First-principles data

bare Mo(110), band of the bend of CH bonded to two C and Ru (mixed with the bend of CH bonded to two C and two Mo; the 6th highest in wavenumber of 6 such; 4 modes per cell) at the reacting site after the step RuCp2 → Ru(C5H5)* + C5H5*, 1.1 nm² cell by r2SCAN+rVV10 (remark: such values missed their lab check in r2SCAN+rVV10; the product may have lower forms) => ν̃_harm of the band's lowest-wavenumber component 779 cm^-1, maximum harmonic wavenumber among the band's modes 802 cm^-1
clean Ru(0001), band of the C-C stretch of CH3 bonded to C (mixed with the skeletal bend at C bonded to two C and O; the 3rd highest in wavenumber of 3 such; 2 modes per cell) at the reacting site after the step Cu(acac)2 → Cu(acac)* + acac*, supercell cross-section 1.0 nm² by r2SCAN+rVV10 (remark: such values missed their lab check in r2SCAN+rVV10; the product may have lower forms) => ν̃_harm of the band's lowest-wavenumber component 640 cm^-1, maximum harmonic wavenumber among the band's modes 646 cm^-1
otherwise H-terminated Si(001)-2×1, band of the antisymmetric deformation of SiH3 bonded to Si (2 modes per cell) at the reacting site after the step Si2H6(g) → SiH3* + SiH3* (at the two atoms of one dimer (bare Si and bare C)), supercell cross-section 2.4 nm² by r2SCAN+rVV10 (remark: the product may have lower forms) => ν̃_harm of the band's lowest-wavenumber component 927 cm^-1, maximum harmonic wavenumber among the band's modes 936 cm^-1
(0001)-oriented α-Al2O3 with a hydroxylated surface (15.3 bridging OH sites/nm²), band of the bend of OH bonded to two Al (the 5th highest in wavenumber of 7 such; 2 modes per cell) at the reacting site before the step O-H* + (O)2MoF4* → (O)3MoF3* + HF (earlier: MoF6 binds at O-H and loses F as HF, then the grafted group loses F as HF to another O-H), supercell cross-section 1.4 nm² by r2SCAN+rVV10 (remark: such values missed their lab check in r2SCAN+rVV10; less sure, as it couples to atoms that were held) => ν̃_harm of the band's lowest-wavenumber component 787 cm^-1, maximum harmonic wavenumber among the band's modes 799 cm^-1, harmonic vibrational frequency for an electric field normal to the surface 791 cm^-1, harmonic vibrational frequency (E ∥ surface) 798 cm^-1
α-cristobalite SiO2(101) with 4.9 single silanols per nm², band of the bend of CH bonded to two C and Hf (mixed with the Si-O stretch of OH bonded to Si; the 5th highest in wavenumber of 6 such; 5 modes per cell) at the reacting site after the step O-H* + HfCp2Cl2 → O-Hf(C5H5)2Cl* + HCl, 1.6 nm² cell by r2SCAN+rVV10 (remark: such values missed their lab check in r2SCAN+rVV10; the product may have lower forms) => ν̃_harm of the band's lowest-wavenumber component 920 cm^-1, maximum harmonic wavenumber among the band's modes 966 cm^-1, harmonic vibrational frequency for an electric field normal to the surface 923 cm^-1, harmonic vibrational frequency (E ∥ surface) 951 cm^-1
β-Si3N4(0001) with 6.0 NH2 and 6.0 NH per nm², band of the antisymmetric Si-N stretch of NH2 bonded to two Si (mixed with the bend of NH bonded to two Si; 2 modes per cell) at the reacting site after the step N-MoF5* + NH3 → N-MoF4(NH2)* + HF (earlier: MoF6 binds at N-H and loses F as HF; one surface proton had also moved), 1.5 nm² cell by r2SCAN+rVV10 (remark: such values missed their lab check in r2SCAN+rVV10; the product may have lower forms; less sure, as it couples to atoms that were held) => ν̃_harm of the band's lowest-wavenumber component 723 cm^-1, maximum harmonic wavenumber among the band's modes 736 cm^-1, harmonic vibrational frequency for an electric field normal to the surface 726 cm^-1, harmonic vibrational frequency (E ∥ surface) 735 cm^-1
clean Al(111), band of the antisymmetric C-H stretch of CH3 bonded to N (mixed with the symmetric C-H stretch of CH3 bonded to N; the lower in wavenumber of 2 such; 6 modes per cell) at the reacting site after the step Hf(NMe2)4 → Hf(NMe2)3* + NMe2*, supercell cross-section 1.1 nm² by r2SCAN+rVV10 (remark: such values missed their lab check in r2SCAN+rVV10; the product may have lower forms) => ν̃_harm of the band's lowest-wavenumber component 2925 cm^-1, maximum harmonic wavenumber among the band's modes 2986 cm^-1
amorphous InGaZnO4 with a surface OH density of 6.9 nm⁻², band of the symmetric C-H stretch of CH2 bonded to C and O (3 modes per cell) at the reacting site after the step O-H* + Si(OEt)4 → O-Si(OEt)3* + EtOH, supercell cross-section 1.2 nm² by r2SCAN+rVV10 (remark: such values missed their lab check in r2SCAN+rVV10; one small patch, and a learned potential made the glass; the product may have lower forms) => ν̃_harm of the band's lowest-wavenumber component 2985 cm^-1, maximum harmonic wavenumber among the band's modes 3019 cm^-1